Relaxed structures from a DFT study of the reaction SbH2* → SbH* + H* (decomposition of an adsorbed fragment; the group's H moves to a surface Si atom that is three or more bonds from its site, and its Sb atom bonds to a surface Si atom that is bonded to its site) at the two atoms of one dimer (Si-SbH2 and Si-H) on otherwise clean Si(001)-2×1

They can include metastable forms and reference structures, such as a clean host or a free molecule. Learned potentials proposed many of the starting structures, and made any amorphous part.

A slab (H35SbSi112), relaxed in r2SCAN+rVV10 with the first 64 atoms held:
148
Lattice="15.3748 0 0 0 15.3748 0 0 0 25" pbc="T T F"
H 1.922 0.789 6
H 5.766 0.789 6
H 9.609 0.789 6
H 13.453 0.789 6
H 1.922 3.055 6
H 5.766 3.055 6
H 9.609 3.055 6
H 13.453 3.055 6
H 1.922 4.633 6
H 5.766 4.633 6
H 9.609 4.633 6
H 13.453 4.633 6
H 1.922 6.899 6
H 5.766 6.899 6
H 9.609 6.899 6
H 13.453 6.899 6
H 1.922 8.476 6
H 5.766 8.476 6
H 9.609 8.476 6
H 13.453 8.476 6
H 1.922 10.742 6
H 5.766 10.742 6
H 9.609 10.742 6
H 13.453 10.742 6
H 1.922 12.32 6
H 5.766 12.32 6
H 9.609 12.32 6
H 13.453 12.32 6
H 1.922 14.586 6
H 5.766 14.586 6
H 9.609 14.586 6
H 13.453 14.586 6
Si 1.922 1.922 6.968
Si 5.766 1.922 6.968
Si 9.609 1.922 6.968
Si 13.453 1.922 6.968
Si 1.922 5.766 6.968
Si 5.766 5.766 6.968
Si 9.609 5.766 6.968
Si 13.453 5.766 6.968
Si 1.922 9.609 6.968
Si 5.766 9.609 6.968
Si 9.609 9.609 6.968
Si 13.453 9.609 6.968
Si 1.922 13.453 6.968
Si 5.766 13.453 6.968
Si 9.609 13.453 6.968
Si 13.453 13.453 6.968
Si 0 1.922 8.327
Si 3.844 1.922 8.327
Si 7.687 1.922 8.327
Si 11.531 1.922 8.327
Si 0 5.766 8.327
Si 3.844 5.766 8.327
Si 7.687 5.766 8.327
Si 11.531 5.766 8.327
Si 0 9.609 8.327
Si 3.844 9.609 8.327
Si 7.687 9.609 8.327
Si 11.531 9.609 8.327
Si 0 13.453 8.327
Si 3.844 13.453 8.327
Si 7.687 13.453 8.327
Si 11.531 13.453 8.327
Si 3.862 0 9.689
Si 7.623 0 9.683
Si 11.546 0 9.685
Si 15.311 0 9.681
Si 3.905 3.842 9.68
Si 7.672 3.842 9.687
Si 11.59 3.844 9.685
Si 15.355 3.844 9.686
Si 3.858 7.687 9.685
Si 7.628 7.687 9.678
Si 11.558 7.687 9.678
Si 15.311 7.687 9.682
Si 3.904 11.533 9.68
Si 7.672 11.533 9.687
Si 11.59 11.531 9.685
Si 15.355 11.531 9.686
Si 1.89 0 10.941
Si 9.577 -0.001 10.943
Si 1.951 3.844 10.94
Si 1.889 7.688 10.943
Si 9.588 7.687 10.923
Si 1.951 11.532 10.94
Si 9.636 3.845 10.952
Si 9.637 11.529 10.951
Si 5.74 0 11.149
Si 13.425 -0.001 11.14
Si 5.791 3.834 11.136
Si 13.478 3.848 11.144
Si 5.74 7.687 11.134
Si 13.429 7.687 11.144
Si 5.79 11.54 11.136
Si 13.478 11.526 11.144
Si 1.923 1.923 12.268
Si 9.612 1.918 12.275
Si 1.921 5.765 12.269
Si 9.647 5.776 12.253
Si 1.919 9.612 12.27
Si 9.643 9.598 12.252
Si 1.923 13.453 12.268
Si 9.612 13.455 12.276
Si 13.457 1.922 12.546
Si 5.753 5.76 12.533
Si 5.751 9.614 12.533
Si 13.455 13.452 12.546
Si 5.77 1.92 12.562
Si 13.444 5.767 12.556
Si 13.442 9.607 12.557
Si 5.769 13.454 12.561
Si 7.802 5.803 13.742
Si 7.797 9.571 13.74
Si 0.106 1.816 13.802
Si 7.801 1.802 13.819
Si 3.735 2.03 13.808
Si 11.434 2.021 13.804
Si 3.736 5.657 13.804
Si 11.408 5.717 13.801
Si 0.102 5.873 13.801
Si 0.1 9.503 13.804
Si 3.735 9.721 13.805
Si 11.405 9.654 13.8
Si 3.736 13.348 13.808
Si 11.433 13.35 13.806
Si 0.106 13.558 13.802
Si 7.8 13.57 13.82
Si 2.841 0.001 14.538
Si 0.988 3.846 14.539
Si 8.728 3.813 14.537
Si 2.859 7.689 14.539
Si 0.989 11.529 14.539
Si 8.724 11.558 14.537
Si 10.554 15.373 14.55
Si 8.447 7.69 15.002
Si 10.854 7.685 14.987
Si 10.941 3.86 15.226
Si 10.937 11.509 15.226
Si 0.618 -0.001 15.262
Si 8.328 -0.001 15.282
Si 3.213 3.845 15.267
Si 0.634 7.687 15.257
Si 3.214 11.532 15.268
H 11.356 7.687 16.393
H 5.744 7.746 16.505
Sb 7.255 7.557 17.306
H 7.377 9.252 17.533

A slab (H35SbSi112), relaxed in r2SCAN+rVV10 with the first 64 atoms held:
148
Lattice="15.3748 0 0 0 15.3748 0 0 0 25" pbc="T T F"
H 1.922 0.789 6
H 5.766 0.789 6
H 9.609 0.789 6
H 13.453 0.789 6
H 1.922 3.055 6
H 5.766 3.055 6
H 9.609 3.055 6
H 13.453 3.055 6
H 1.922 4.633 6
H 5.766 4.633 6
H 9.609 4.633 6
H 13.453 4.633 6
H 1.922 6.899 6
H 5.766 6.899 6
H 9.609 6.899 6
H 13.453 6.899 6
H 1.922 8.476 6
H 5.766 8.476 6
H 9.609 8.476 6
H 13.453 8.476 6
H 1.922 10.742 6
H 5.766 10.742 6
H 9.609 10.742 6
H 13.453 10.742 6
H 1.922 12.32 6
H 5.766 12.32 6
H 9.609 12.32 6
H 13.453 12.32 6
H 1.922 14.586 6
H 5.766 14.586 6
H 9.609 14.586 6
H 13.453 14.586 6
Si 1.922 1.922 6.968
Si 5.766 1.922 6.968
Si 9.609 1.922 6.968
Si 13.453 1.922 6.968
Si 1.922 5.766 6.968
Si 5.766 5.766 6.968
Si 9.609 5.766 6.968
Si 13.453 5.766 6.968
Si 1.922 9.609 6.968
Si 5.766 9.609 6.968
Si 9.609 9.609 6.968
Si 13.453 9.609 6.968
Si 1.922 13.453 6.968
Si 5.766 13.453 6.968
Si 9.609 13.453 6.968
Si 13.453 13.453 6.968
Si 0 1.922 8.327
Si 3.844 1.922 8.327
Si 7.687 1.922 8.327
Si 11.531 1.922 8.327
Si 0 5.766 8.327
Si 3.844 5.766 8.327
Si 7.687 5.766 8.327
Si 11.531 5.766 8.327
Si 0 9.609 8.327
Si 3.844 9.609 8.327
Si 7.687 9.609 8.327
Si 11.531 9.609 8.327
Si 0 13.453 8.327
Si 3.844 13.453 8.327
Si 7.687 13.453 8.327
Si 11.531 13.453 8.327
Si 3.86 0 9.686
Si 7.623 0 9.681
Si 11.545 0 9.688
Si 15.309 0 9.683
Si 3.904 3.842 9.678
Si 7.674 3.843 9.685
Si 11.591 3.843 9.687
Si 15.353 3.843 9.687
Si 3.858 7.687 9.683
Si 7.63 7.687 9.677
Si 11.56 7.687 9.679
Si 15.311 7.687 9.683
Si 3.904 11.533 9.678
Si 7.674 11.532 9.686
Si 11.591 11.531 9.687
Si 15.353 11.531 9.688
Si 1.889 -0.001 10.941
Si 9.575 0 10.944
Si 1.951 3.843 10.939
Si 1.891 7.687 10.942
Si 9.59 7.688 10.924
Si 1.951 11.532 10.938
Si 9.637 3.846 10.953
Si 9.637 11.53 10.954
Si 5.738 0 11.142
Si 13.424 0 11.146
Si 5.791 3.837 11.13
Si 13.478 3.846 11.149
Si 5.741 7.687 11.13
Si 13.43 7.687 11.148
Si 5.791 11.537 11.131
Si 13.477 11.528 11.15
Si 1.924 1.922 12.266
Si 9.607 1.919 12.278
Si 1.924 5.763 12.268
Si 9.65 5.778 12.253
Si 1.926 9.611 12.266
Si 9.646 9.598 12.254
Si 1.923 13.451 12.268
Si 9.606 13.457 12.279
Si 5.754 5.761 12.528
Si 5.752 9.613 12.528
Si 5.767 13.452 12.55
Si 5.768 1.922 12.55
Si 13.454 1.92 12.557
Si 13.446 5.766 12.561
Si 13.445 9.608 12.563
Si 13.454 13.454 12.557
Si 7.8 5.808 13.737
Si 7.796 9.569 13.738
Si 0.112 1.814 13.806
Si 7.789 1.806 13.816
Si 3.741 2.03 13.8
Si 11.425 2.02 13.813
Si 3.74 5.656 13.801
Si 11.408 5.716 13.805
Si 0.108 5.869 13.802
Si 0.11 9.501 13.8
Si 3.74 9.72 13.802
Si 11.405 9.659 13.806
Si 3.741 13.342 13.801
Si 11.424 13.357 13.815
Si 0.111 13.557 13.807
Si 7.788 13.57 13.816
Si 2.865 -0.001 14.537
Si 0.999 3.844 14.54
Si 8.714 3.816 14.535
Si 2.866 7.688 14.538
Si 1 11.527 14.538
Si 8.709 11.559 14.536
Si 10.525 0.001 14.553
Si 8.448 7.69 15.001
Si 10.855 7.687 14.988
Si 10.923 3.862 15.23
Si 10.918 11.514 15.229
Si 8.297 0 15.283
Si 3.227 3.842 15.265
Si 0.641 7.686 15.255
Si 3.227 11.532 15.268
Si 0.642 15.373 15.261
H 11.349 7.687 16.397
H 5.765 7.758 16.536
Sb 7.283 7.545 17.316
H 7.427 9.237 17.554

A slab (H35SbSi112), relaxed in r2SCAN+rVV10 with the first 64 atoms held:
148
Lattice="15.3748 0 0 0 15.3748 0 0 0 25" pbc="T T F"
H 1.922 0.789 6
H 5.766 0.789 6
H 9.609 0.789 6
H 13.453 0.789 6
H 1.922 3.055 6
H 5.766 3.055 6
H 9.609 3.055 6
H 13.453 3.055 6
H 1.922 4.633 6
H 5.766 4.633 6
H 9.609 4.633 6
H 13.453 4.633 6
H 1.922 6.899 6
H 5.766 6.899 6
H 9.609 6.899 6
H 13.453 6.899 6
H 1.922 8.476 6
H 5.766 8.476 6
H 9.609 8.476 6
H 13.453 8.476 6
H 1.922 10.742 6
H 5.766 10.742 6
H 9.609 10.742 6
H 13.453 10.742 6
H 1.922 12.32 6
H 5.766 12.32 6
H 9.609 12.32 6
H 13.453 12.32 6
H 1.922 14.586 6
H 5.766 14.586 6
H 9.609 14.586 6
H 13.453 14.586 6
Si 1.922 1.922 6.968
Si 5.766 1.922 6.968
Si 9.609 1.922 6.968
Si 13.453 1.922 6.968
Si 1.922 5.766 6.968
Si 5.766 5.766 6.968
Si 9.609 5.766 6.968
Si 13.453 5.766 6.968
Si 1.922 9.609 6.968
Si 5.766 9.609 6.968
Si 9.609 9.609 6.968
Si 13.453 9.609 6.968
Si 1.922 13.453 6.968
Si 5.766 13.453 6.968
Si 9.609 13.453 6.968
Si 13.453 13.453 6.968
Si 0 1.922 8.327
Si 3.844 1.922 8.327
Si 7.687 1.922 8.327
Si 11.531 1.922 8.327
Si 0 5.766 8.327
Si 3.844 5.766 8.327
Si 7.687 5.766 8.327
Si 11.531 5.766 8.327
Si 0 9.609 8.327
Si 3.844 9.609 8.327
Si 7.687 9.609 8.327
Si 11.531 9.609 8.327
Si 0 13.453 8.327
Si 3.844 13.453 8.327
Si 7.687 13.453 8.327
Si 11.531 13.453 8.327
Si 3.875 0 9.686
Si 15.329 0.001 9.672
Si 3.888 3.846 9.69
Si 7.644 3.847 9.696
Si 15.35 3.844 9.695
Si 11.555 3.852 9.709
Si 3.858 7.68 9.683
Si 7.633 7.686 9.687
Si 11.593 7.677 9.66
Si 15.343 7.685 9.672
Si 3.88 11.538 9.67
Si 7.644 11.535 9.673
Si 11.608 11.542 9.665
Si 15.371 11.534 9.683
Si 7.637 15.365 9.703
Si 11.543 15.364 9.699
Si 1.905 0.005 10.934
Si 9.636 7.635 10.893
Si 9.638 11.553 10.883
Si 1.937 3.859 10.963
Si 9.588 3.869 10.992
Si 1.9 7.686 10.956
Si 1.947 11.517 10.962
Si 9.591 15.348 11.002
Si 13.44 0.009 11.122
Si 13.456 3.857 11.15
Si 5.735 7.663 11.136
Si 13.462 7.677 11.116
Si 5.756 11.542 11.117
Si 13.486 11.531 11.127
Si 5.748 0.006 11.162
Si 5.768 3.857 11.16
Si 9.663 9.602 12.097
Si 1.912 1.919 12.264
Si 9.536 1.925 12.295
Si 1.921 5.772 12.292
Si 9.543 5.803 12.341
Si 1.945 9.604 12.289
Si 9.524 13.374 12.34
Si 1.913 13.461 12.254
Si 13.481 1.919 12.54
Si 5.682 9.61 12.481
Si 13.54 9.602 12.509
Si 13.508 13.462 12.522
Si 5.75 1.932 12.568
Si 5.721 5.771 12.596
Si 13.481 5.781 12.56
Si 5.729 13.446 12.556
Si 7.814 9.596 13.464
Si 11.471 9.554 13.655
Si 0.119 1.819 13.812
Si 7.771 1.937 13.843
Si 11.436 1.936 13.779
Si 3.719 2.037 13.81
Si 3.682 5.743 13.824
Si 11.428 5.848 13.795
Si 0.117 5.914 13.836
Si 0.14 9.462 13.832
Si 3.711 9.628 13.824
Si 3.709 13.352 13.803
Si 11.487 13.477 13.799
Si 0.131 13.563 13.814
Si 7.739 5.786 13.891
Si 7.714 13.455 13.889
Si 2.842 0.009 14.545
Si 10.364 0.013 14.533
Si 0.981 3.871 14.526
Si 0.99 11.508 14.522
Si 10.557 11.497 14.496
Si 10.426 3.89 14.557
Si 8.33 7.867 14.947
Si 8.243 11.367 14.946
Si 3.071 7.688 15.021
Si 10.72 7.76 14.982
Si 8.182 0.008 15.197
Si 3.197 3.871 15.221
Si 8.232 3.853 15.186
Si 3.212 11.509 15.209
Si 0.616 0.005 15.281
Si 0.639 7.689 15.345
H 6.037 9.636 16.269
H 3.736 7.692 16.362
H 11.291 7.84 16.357
Sb 7.64 9.599 16.898

A slab (H35SbSi112), relaxed in r2SCAN+rVV10 with the first 64 atoms held:
148
Lattice="15.3748 0 0 0 15.3748 0 0 0 25" pbc="T T F"
H 1.922 0.789 6
H 5.766 0.789 6
H 9.609 0.789 6
H 13.453 0.789 6
H 1.922 3.055 6
H 5.766 3.055 6
H 9.609 3.055 6
H 13.453 3.055 6
H 1.922 4.633 6
H 5.766 4.633 6
H 9.609 4.633 6
H 13.453 4.633 6
H 1.922 6.899 6
H 5.766 6.899 6
H 9.609 6.899 6
H 13.453 6.899 6
H 1.922 8.476 6
H 5.766 8.476 6
H 9.609 8.476 6
H 13.453 8.476 6
H 1.922 10.742 6
H 5.766 10.742 6
H 9.609 10.742 6
H 13.453 10.742 6
H 1.922 12.32 6
H 5.766 12.32 6
H 9.609 12.32 6
H 13.453 12.32 6
H 1.922 14.586 6
H 5.766 14.586 6
H 9.609 14.586 6
H 13.453 14.586 6
Si 1.922 1.922 6.968
Si 5.766 1.922 6.968
Si 9.609 1.922 6.968
Si 13.453 1.922 6.968
Si 1.922 5.766 6.968
Si 5.766 5.766 6.968
Si 9.609 5.766 6.968
Si 13.453 5.766 6.968
Si 1.922 9.609 6.968
Si 5.766 9.609 6.968
Si 9.609 9.609 6.968
Si 13.453 9.609 6.968
Si 1.922 13.453 6.968
Si 5.766 13.453 6.968
Si 9.609 13.453 6.968
Si 13.453 13.453 6.968
Si 0 1.922 8.327
Si 3.844 1.922 8.327
Si 7.687 1.922 8.327
Si 11.531 1.922 8.327
Si 0 5.766 8.327
Si 3.844 5.766 8.327
Si 7.687 5.766 8.327
Si 11.531 5.766 8.327
Si 0 9.609 8.327
Si 3.844 9.609 8.327
Si 7.687 9.609 8.327
Si 11.531 9.609 8.327
Si 0 13.453 8.327
Si 3.844 13.453 8.327
Si 7.687 13.453 8.327
Si 11.531 13.453 8.327
Si 3.878 0.001 9.695
Si 15.321 0.002 9.678
Si 3.894 3.847 9.684
Si 7.65 3.846 9.69
Si 11.544 3.846 9.716
Si 15.334 3.845 9.695
Si 3.867 7.68 9.68
Si 7.638 7.683 9.679
Si 11.58 7.675 9.659
Si 15.333 7.685 9.669
Si 3.885 11.537 9.663
Si 7.649 11.535 9.665
Si 11.599 11.545 9.667
Si 15.354 11.536 9.681
Si 7.663 15.364 9.72
Si 11.548 15.366 9.703
Si 1.899 0.008 10.939
Si 1.938 3.846 10.94
Si 9.623 7.606 10.897
Si 1.902 7.685 10.94
Si 1.944 11.534 10.939
Si 9.628 11.547 10.888
Si 9.575 3.845 11.004
Si 9.617 15.351 11.035
Si 13.44 0.024 11.138
Si 5.773 3.856 11.146
Si 5.743 7.66 11.13
Si 13.455 7.673 11.11
Si 5.76 11.547 11.102
Si 13.476 11.551 11.134
Si 5.762 0.016 11.166
Si 13.448 3.85 11.16
Si 9.667 9.582 12.073
Si 1.912 1.926 12.272
Si 9.591 1.914 12.342
Si 1.914 5.766 12.272
Si 9.555 5.779 12.341
Si 1.938 9.611 12.263
Si 1.914 13.457 12.26
Si 9.575 13.358 12.361
Si 5.727 9.615 12.461
Si 13.51 9.605 12.487
Si 5.731 13.444 12.545
Si 13.471 13.477 12.544
Si 5.768 1.947 12.57
Si 13.423 1.929 12.576
Si 5.786 5.767 12.584
Si 13.43 5.784 12.557
Si 7.844 9.6 13.471
Si 11.45 9.577 13.632
Si 0.092 1.824 13.801
Si 3.73 2.047 13.806
Si 11.392 1.957 13.834
Si 3.737 5.654 13.799
Si 11.39 5.78 13.801
Si 0.092 5.883 13.8
Si 0.123 9.502 13.793
Si 3.752 9.718 13.799
Si 3.715 13.35 13.801
Si 0.112 13.577 13.808
Si 7.761 2.106 13.876
Si 7.783 5.739 13.907
Si 7.712 13.388 13.869
Si 11.478 13.607 13.861
Si 2.854 0.016 14.538
Si 0.974 3.854 14.539
Si 2.863 7.686 14.529
Si 0.987 11.538 14.53
Si 10.662 11.565 14.52
Si 8.612 0.063 14.578
Si 10.757 7.75 14.949
Si 8.362 7.855 14.932
Si 8.343 11.355 14.948
Si 10.73 3.884 15.048
Si 10.852 0.072 15.17
Si 0.632 0.016 15.263
Si 3.197 3.854 15.268
Si 8.306 3.904 15.338
Si 0.638 7.693 15.259
Si 3.212 11.531 15.259
H 11.31 7.856 16.332
H 6.099 9.658 16.301
H 11.407 3.893 16.381
Sb 7.713 9.594 16.903

A slab (H35SbSi112), relaxed in r2SCAN+rVV10 with the first 64 atoms held:
148
Lattice="15.3748 0 0 0 15.3748 0 0 0 25" pbc="T T F"
H 1.922 0.789 6
H 5.766 0.789 6
H 9.609 0.789 6
H 13.453 0.789 6
H 1.922 3.055 6
H 5.766 3.055 6
H 9.609 3.055 6
H 13.453 3.055 6
H 1.922 4.633 6
H 5.766 4.633 6
H 9.609 4.633 6
H 13.453 4.633 6
H 1.922 6.899 6
H 5.766 6.899 6
H 9.609 6.899 6
H 13.453 6.899 6
H 1.922 8.476 6
H 5.766 8.476 6
H 9.609 8.476 6
H 13.453 8.476 6
H 1.922 10.742 6
H 5.766 10.742 6
H 9.609 10.742 6
H 13.453 10.742 6
H 1.922 12.32 6
H 5.766 12.32 6
H 9.609 12.32 6
H 13.453 12.32 6
H 1.922 14.586 6
H 5.766 14.586 6
H 9.609 14.586 6
H 13.453 14.586 6
Si 1.922 1.922 6.968
Si 5.766 1.922 6.968
Si 9.609 1.922 6.968
Si 13.453 1.922 6.968
Si 1.922 5.766 6.968
Si 5.766 5.766 6.968
Si 9.609 5.766 6.968
Si 13.453 5.766 6.968
Si 1.922 9.609 6.968
Si 5.766 9.609 6.968
Si 9.609 9.609 6.968
Si 13.453 9.609 6.968
Si 1.922 13.453 6.968
Si 5.766 13.453 6.968
Si 9.609 13.453 6.968
Si 13.453 13.453 6.968
Si 0 1.922 8.327
Si 3.844 1.922 8.327
Si 7.687 1.922 8.327
Si 11.531 1.922 8.327
Si 0 5.766 8.327
Si 3.844 5.766 8.327
Si 7.687 5.766 8.327
Si 11.531 5.766 8.327
Si 0 9.609 8.327
Si 3.844 9.609 8.327
Si 7.687 9.609 8.327
Si 11.531 9.609 8.327
Si 0 13.453 8.327
Si 3.844 13.453 8.327
Si 7.687 13.453 8.327
Si 11.531 13.453 8.327
Si 3.869 -0.001 9.683
Si 15.325 0.003 9.675
Si 3.891 3.846 9.69
Si 7.66 3.845 9.701
Si 15.353 3.844 9.694
Si 11.573 3.851 9.707
Si 3.846 7.682 9.68
Si 7.62 7.688 9.678
Si 11.582 7.674 9.667
Si 15.333 7.684 9.675
Si 0 11.534 9.68
Si 3.885 11.538 9.672
Si 7.646 11.535 9.673
Si 11.61 11.543 9.666
Si 7.634 15.364 9.699
Si 11.543 15.366 9.702
Si 1.902 0.007 10.935
Si 9.61 7.631 10.889
Si 9.639 11.553 10.884
Si 1.941 3.862 10.962
Si 9.612 3.857 10.993
Si 1.892 7.687 10.959
Si 1.95 11.518 10.961
Si 9.583 15.345 10.999
Si 13.437 0.019 11.132
Si 5.725 7.672 11.124
Si 13.454 7.669 11.126
Si 5.762 11.544 11.121
Si 13.492 11.532 11.122
Si 5.743 0 11.153
Si 5.78 3.856 11.157
Si 13.469 3.858 11.158
Si 9.669 9.599 12.095
Si 1.914 1.923 12.262
Si 9.591 1.914 12.31
Si 1.919 5.771 12.294
Si 9.588 5.793 12.336
Si 1.948 9.606 12.29
Si 9.53 13.376 12.342
Si 1.918 13.461 12.254
Si 5.687 9.609 12.484
Si 13.544 9.605 12.502
Si 13.517 13.463 12.515
Si 5.737 1.926 12.556
Si 13.47 1.927 12.563
Si 5.705 5.779 12.578
Si 13.464 5.776 12.579
Si 5.736 13.45 12.561
Si 7.824 9.604 13.465
Si 11.482 9.556 13.649
Si 0.123 1.827 13.812
Si 7.76 1.829 13.821
Si 3.716 2.04 13.813
Si 11.435 2.042 13.826
Si 3.68 5.744 13.826
Si 11.407 5.753 13.816
Si 0.113 5.91 13.838
Si 0.141 9.465 13.83
Si 3.714 9.631 13.824
Si 3.714 13.35 13.804
Si 11.498 13.491 13.782
Si 0.136 13.564 13.813
Si 7.721 5.879 13.863
Si 7.727 13.476 13.892
Si 2.844 0.008 14.543
Si 10.448 0.058 14.546
Si 0.991 3.875 14.532
Si 0.995 11.508 14.521
Si 10.575 11.509 14.489
Si 8.66 3.856 14.575
Si 8.258 11.38 14.939
Si 3.074 7.692 15.021
Si 10.795 7.73 14.969
Si 8.406 7.9 14.956
Si 3.21 3.874 15.233
Si 10.882 3.888 15.199
Si 3.217 11.51 15.214
Si 0.621 0.008 15.276
Si 0.642 7.69 15.339
Si 8.249 15.362 15.253
H 6.07 9.629 16.277
H 3.74 7.693 16.361
H 11.333 7.848 16.355
Sb 7.673 9.612 16.906

A slab (H35SbSi112), relaxed in r2SCAN+rVV10 with the first 64 atoms held:
148
Lattice="15.3748 0 0 0 15.3748 0 0 0 25" pbc="T T F"
H 1.922 0.789 6
H 5.766 0.789 6
H 9.609 0.789 6
H 13.453 0.789 6
H 1.922 3.055 6
H 5.766 3.055 6
H 9.609 3.055 6
H 13.453 3.055 6
H 1.922 4.633 6
H 5.766 4.633 6
H 9.609 4.633 6
H 13.453 4.633 6
H 1.922 6.899 6
H 5.766 6.899 6
H 9.609 6.899 6
H 13.453 6.899 6
H 1.922 8.476 6
H 5.766 8.476 6
H 9.609 8.476 6
H 13.453 8.476 6
H 1.922 10.742 6
H 5.766 10.742 6
H 9.609 10.742 6
H 13.453 10.742 6
H 1.922 12.32 6
H 5.766 12.32 6
H 9.609 12.32 6
H 13.453 12.32 6
H 1.922 14.586 6
H 5.766 14.586 6
H 9.609 14.586 6
H 13.453 14.586 6
Si 1.922 1.922 6.968
Si 5.766 1.922 6.968
Si 9.609 1.922 6.968
Si 13.453 1.922 6.968
Si 1.922 5.766 6.968
Si 5.766 5.766 6.968
Si 9.609 5.766 6.968
Si 13.453 5.766 6.968
Si 1.922 9.609 6.968
Si 5.766 9.609 6.968
Si 9.609 9.609 6.968
Si 13.453 9.609 6.968
Si 1.922 13.453 6.968
Si 5.766 13.453 6.968
Si 9.609 13.453 6.968
Si 13.453 13.453 6.968
Si 0 1.922 8.327
Si 3.844 1.922 8.327
Si 7.687 1.922 8.327
Si 11.531 1.922 8.327
Si 0 5.766 8.327
Si 3.844 5.766 8.327
Si 7.687 5.766 8.327
Si 11.531 5.766 8.327
Si 0 9.609 8.327
Si 3.844 9.609 8.327
Si 7.687 9.609 8.327
Si 11.531 9.609 8.327
Si 0 13.453 8.327
Si 3.844 13.453 8.327
Si 7.687 13.453 8.327
Si 11.531 13.453 8.327
Si 3.873 -0.001 9.692
Si 15.315 0.003 9.679
Si 3.907 3.845 9.687
Si 7.672 3.843 9.699
Si 15.345 3.845 9.693
Si 11.563 3.85 9.707
Si 3.861 7.681 9.675
Si 7.635 7.685 9.676
Si 11.573 7.674 9.665
Si 15.327 7.684 9.673
Si 3.896 11.539 9.667
Si 7.658 11.536 9.67
Si 11.602 11.544 9.665
Si 15.364 11.534 9.679
Si 7.645 15.366 9.705
Si 11.529 15.366 9.708
Si 1.896 0.007 10.937
Si 1.947 3.845 10.94
Si 9.614 7.617 10.906
Si 1.899 7.685 10.94
Si 1.953 11.534 10.94
Si 9.639 11.558 10.897
Si 9.612 3.847 11.007
Si 9.582 15.354 11.03
Si 13.427 0.024 11.134
Si 5.736 7.663 11.118
Si 13.447 7.67 11.12
Si 13.483 11.541 11.123
Si 5.772 11.554 11.113
Si 5.751 0.007 11.162
Si 5.791 3.845 11.154
Si 13.462 3.853 11.154
Si 9.672 9.594 12.089
Si 1.918 1.924 12.271
Si 9.58 1.919 12.345
Si 1.913 5.766 12.271
Si 9.579 5.781 12.341
Si 1.94 9.61 12.263
Si 1.921 13.459 12.261
Si 9.537 13.377 12.363
Si 5.73 9.61 12.458
Si 13.508 9.606 12.494
Si 13.491 13.469 12.521
Si 5.778 1.93 12.577
Si 13.436 1.931 12.567
Si 5.772 5.771 12.569
Si 13.424 5.777 12.566
Si 5.757 13.45 12.565
Si 7.842 9.599 13.476
Si 11.457 9.566 13.66
Si 0.1 1.822 13.802
Si 3.736 2.036 13.805
Si 3.734 5.655 13.799
Si 11.389 5.732 13.822
Si 0.092 5.88 13.801
Si 0.125 9.501 13.794
Si 3.756 9.715 13.798
Si 3.726 13.352 13.8
Si 11.491 13.516 13.814
Si 0.118 13.575 13.808
Si 7.792 1.908 13.853
Si 11.424 2.086 13.853
Si 7.77 5.802 13.882
Si 7.735 13.48 13.908
Si 2.85 0.01 14.541
Si 0.98 3.853 14.539
Si 2.862 7.686 14.53
Si 0.992 11.536 14.529
Si 10.592 11.529 14.526
Si 10.466 0.09 14.575
Si 8.387 7.869 14.945
Si 8.269 11.378 14.944
Si 10.782 7.722 14.958
Si 8.438 3.854 15.055
Si 8.248 0.011 15.222
Si 10.859 3.905 15.24
Si 0.625 0.014 15.269
Si 3.204 3.848 15.262
Si 0.637 7.691 15.259
Si 3.217 11.532 15.253
H 11.318 7.838 16.347
H 6.079 9.62 16.301
H 7.821 3.844 16.415
Sb 7.694 9.593 16.902
